Computed values

wurtzite AlN with O on 6.25% of the anion sites and compensating vacancies on 2.08% of the cation sites, (0001) film at +3% biaxial strain, Al47N45O3 cell, uniform polarization reversal through the layered hexagonal structure by r²SCAN+rVV10 => V/N_cation at the transition state 18.75 Å^3, (c/a)_TS 1.325, calculated energy band gap (at the transition state) 4.2 eV
antipolar orthorhombic (Pbca) HfO2 with Y on 12.5% of the cation sites and Mo on 6.25% of the cation sites, stress-free, one quasi-random Hf26Y4Mo2O64 cell by r²SCAN+rVV10 => unit-cell volume per cation site 33.47 Å^3